Q: What does HSE06 + spin-orbit coupling give for Cd0.9375Zn0.0625Se/Zn0.1875Cd0.0625Mg0.75Se on a (001) Zn0.125Cd0.875Se substrate?
A: The conduction band lineup (Zn0.1875Cd0.0625Mg0.75Se measured from Cd0.9375Zn0.0625Se) is 0.991 eV, the valence band lineup (Cd0.9375Zn0.0625Se measured from Zn0.1875Cd0.0625Mg0.75Se) is 0.496 eV, the calculated energy gap of Cd0.9375Zn0.0625Se is 1.41 eV and the calculated energy gap of Zn0.1875Cd0.0625Mg0.75Se is 2.90 eV.

Task: estimate the HSE06 + spin-orbit coupling result for Ga0.4375In0.5625As/Al0.125In0.875P on a (110) InP substrate.
Answer: conduction band lineup (Al0.125In0.875P measured from Ga0.4375In0.5625As) 0.439 eV, valence band lineup (Ga0.4375In0.5625As measured from Al0.125In0.875P) 0.490 eV, calculated energy gap of Ga0.4375In0.5625As 0.608 eV and calculated energy gap of Al0.125In0.875P 1.54 eV

Task: estimate the HSE06 + spin-orbit coupling result for Cd0.0625Mg0.9375S0.125Te0.875/CdTe0.625S0.375 on a (001) CdTe substrate.
Answer: conduction band lineup (CdTe0.625S0.375 measured from Cd0.0625Mg0.9375S0.125Te0.875) -1.13 eV, valence band lineup (Cd0.0625Mg0.9375S0.125Te0.875 measured from CdTe0.625S0.375) -0.353 eV, calculated energy gap of Cd0.0625Mg0.9375S0.125Te0.875 2.58 eV and calculated energy gap of CdTe0.625S0.375 1.09 eV

Task: estimate the HSE06 + spin-orbit coupling result for Ge0.03125Si0.96875/Si on a (110) Ge substrate.
Answer: conduction band lineup (Si measured from Ge0.03125Si0.96875) -0.00837 eV, valence band lineup (Ge0.03125Si0.96875 measured from Si) 0.0447 eV, calculated energy gap of Ge0.03125Si0.96875 0.809 eV and calculated energy gap of Si 0.845 eV